DFT results

Q: What does HSE give for orthorhombic cesium tetrachloromercurate (Cs2HgCl4) [Pnma]?
A: The theoretical least direct gap is 4.23 eV and the theoretical band gap with spin-orbit coupling is 4.22 eV.

Task: estimate the r²SCAN result for the (01-12) surface of Ni2Ga2Ge [P-3m1] (no spin).
Answer: work function 4.77 eV

Task: estimate the r²SCAN result for orthorhombic TaZn3N4 [Pmn2_1].
Answer: largest atomic moment 0.20 μB, magnetisation 0.12 T, size of the spin polarisation at Fermi level 81 % and lead of parallel spins over the best other order 5 meV per magnetic atom

Q: What does r2SCAN+rVV10 give for Cs4Ca4La10Te15 [P-3m1]?
A: The volume is 39.2 Å³/atom.

Q: What does r2SCAN+U give for monoclinic V2GaFeO8 [C2/m]?
A: The theoretical band gap is 2.65 eV.

Q: What does RPBE give for hexagonal Nb3YSe6 (0001) [P6_322]?
A: The adsorption energy of O by RPBE is -0.61 eV, the adsorption energy of CO by RPBE is -0.76 eV and the adsorption energy of O less that of CO by RPBE is 0.15 eV.

Task: estimate the r2SCAN+rVV10 result for a (0001) slab of trigonal gadolinium monoxide (GdO) [P-3m1].
Answer: surface energy 0.95 J/m2

Q: What does r²SCAN give for cubic Sc6MgC2O6 [Fm-3m]?
A: The formation energy is -2.79 eV/atom.

Task: estimate the r²SCAN result for CaCu5-type Co5Th.
Answer: magnetisation 0.96 T and size of the spin polarisation at Fermi level 72 %
In experiments on it, the saturation moment per atom is 0.783 μB (0 K).

Q: What does r2SCAN+rVV10 give for triclinic Ta4CsTe6 [P-1]?
A: The net magnetic moment is 0.00 μB/atom.

Q: What does r²SCAN give for the (110) surface of FePd [P4/mmm]?
A: The surface energy is 1.89 J/m2.

Task: estimate the r²SCAN result for orthorhombic Sn3Hg5La2 (010) [Cmmm].
Answer: surface energy 0.43 J/m2

Task: estimate the r2SCAN+rVV10 result for orthorhombic yttrium(III) sulfide (Y2S3) [Pnma].
Answer: shear modulus 43 GPa and Young's modulus 110 GPa

Task: estimate the r²SCAN result for orthorhombic AlGa2Ni5 [Cmmm].
Answer: formation energy -0.42 eV/atom

Q: What does r2SCAN+U give for the (1-10) surface of Cu2V2O7 [P-1]?
A: The surface energy is 0.45 J/m2.

Task: estimate the RPBE result for cubic Ga3Co4Ge (110) [Im-3m] (slab: large).
Answer: adsorption energy of H by RPBE -0.22 eV, adsorption energy of Cl by RPBE -0.58 eV and adsorption energy of H less that of Cl by RPBE 0.36 eV